DFT results

compound & symmetry & case & theory & result \\
\hline
ZrSnSSe3 & - & sheet, -1% uniaxial strain in its plane, at right angles to a shortest lattice vector & MACE-MPA-0 (machine-learned potential) & strain energy E_s 0.615 meV per atom; uniaxial membrane stress (negative in compression) -0.466 N/m \\
NbW7 intermetallic & P4/mmm, no. 123 & uniaxially strained by +2.4% along [110] & r2SCAN meta-GGA & a-axis length 4.542 Å; unit-cell parameter c 6.321 Å; theoretical density 17.57 g/cc; mean nearest-neighbour (NN) spacing 2.763 Å; distance from tungsten to the closest atom in its first coordination shell 2.760 Å; maximum first-shell W–neighbour separation r_max 2.774 Å \\